Calculated properties

Compound; System; Theory; Remark; Magnitude of the vacuum potential step across the slab [eV]
t-Hf₀.₅Zr₀.₅O₂ (112) slab in vacuum (P42/nmc, 8 cation layers); indices based on a 3.6 × 3.6 × 5.2 Å unit cell, layered Hf/Zr ordering, 1 adsorbed HCl per face, 37 Å² surface cell; r2SCAN on r2SCAN+rVV10 geometries; "not checked against measurements; it may have no barrier to the lower form; sensitive to the arrangement of H; only metastable"; 0.14